Computed values

Compound & Symmetry & Theory & τ$_{e}$ at 2 eV (G₀W₀) [fs] & G₀W₀ IMFP for 2 eV electrons [nm] & G₀W₀ IMFP for 5 eV electrons [nm] & τ$_{h}$ at 2 eV (G₀W₀) [fs] & G0W0 hole inelastic mean free path at 2 eV [nm] \\
\hline
tetragonal YPt$_{3}$Ge & P4mm, No. 99 & G0W0 from r2SCAN & 10.1 & 4.4 & 1.2 & 14.7 & 3.6 \\
orthorhombic SrPtZn & Pnma, No. 62 & G0W0 from r2SCAN & 4.9 & 2.6 & 0.7 & 12.8 & 3.2 \\